Computed values

[DFT-PBE] Ag2Cu3InSn2 [Pm], -2% biaxial strain in the (100) plane: DOS within ~0.2 eV of EF = 0.362 states/eV per atom, elastic strain energy = 3.982 meV per atom, mean biaxial stress (tension positive) = -1.558 GPa
[rVV10] Mn2Co4SiSb [R-3m]: DOS within ~0.2 eV of EF = 0.322 states/eV per atom, spin polarization P close to the Fermi level = 63.35 %, largest local magnetic moment (spin contribution) = 3.184 Bohr magnetons
[revTPSS] TiTaCSi [R3m], on the lattice of ZrTaCSi: DOS within ~0.2 eV of EF = 0.718 states/eV per atom, mean carrier speed at the Fermi energy = 3.730 10⁵ m/s
[DFT-PBEsol] MgSnAs2 [R3m] (remark: doubtful: the k-mesh, or the interpolation on it, may be too coarse): DOS within ~0.2 eV of EF = 0.075 states/eV per atom
[r2SCAN+rVV10] C15 ZrMo2 [Fd-3m], +1.6% biaxial strain in the (001) plane: DOS within ~0.2 eV of EF = 0.523 states/eV per atom
[DFT-PBEsol] TiTa [Cmmm], +3% biaxial strain in the (001) plane: DOS within ~0.2 eV of EF = 1.718 states/eV per atom, mean carrier speed at the Fermi energy = 3.629 10⁵ m/s, elastic strain energy = 16.42 meV per atom, mean biaxial stress (tension positive) = 5.085 GPa
[DFT-PBE] NiAs-type molybdenum mononitride, +2.4% uniaxial strain along [0001], other dimensions held: DOS within ~0.2 eV of EF = 0.515 states/eV per atom, mean carrier speed at the Fermi energy = 6.495 10⁵ m/s, elastic strain energy = 12.43 meV per atom, tension-positive uniaxial stress = 16.66 GPa
[LDA (VWN)] TiW [Cmmm]: DOS within ~0.2 eV of EF = 1.416 states/eV per atom, mean carrier speed at the Fermi energy = 4.001 10⁵ m/s
[LAK] CsCl-type CoGa: DOS within ~0.2 eV of EF = 0.577 states/eV per atom, mean carrier speed at the Fermi energy = 2.452 10⁵ m/s
[DFT-PBE] Sr2HfNbO6 [P4/mmm]: DOS within ~0.2 eV of EF = 0.247 states/eV per atom, GH = 86.30 GPa, VRH-averaged elastic modulus E = 220.6 GPa, elastic stiffness coefficient c11 = 340.8 GPa, elastic stiffness coefficient c12 = 76.13 GPa, elastic stiffness coefficient c13 = 82.55 GPa
[DFT-PBEsol] C15 ZrNi2, at 6 GPa: DOS within ~0.2 eV of EF = 1.014 states/eV per atom
[DFT-PBE] CrMnS2 [Imm2]: DOS within ~0.2 eV of EF = 0.559 states/eV per atom, spin polarization P close to the Fermi level = -1.62 %, largest local magnetic moment (spin contribution) = 3.678 Bohr magnetons